First-principles data

- In3Al2NAs4 in Cm, Pb substituting for Al (site 2 of 2), 1 in 6: DFT (LDA) (remark: doubtful) total spin moment m_s of the cell 0.272 μ_B, largest local spin magnetic moment μ_spin 0.017 μ_B
- Sr₂HfSnO₆ in P4/m: PBE0@PBE calculated energy band gap 6.10 eV